First-principles data

Hf3SiO8 (C2/m) | GLLB-SC | calculated smallest direct gap: 5.541 eV
TaAlO4 (Cmc21), +3% [001] uniaxial strain | DFT (PBE) | calculated smallest direct gap: 3.703 eV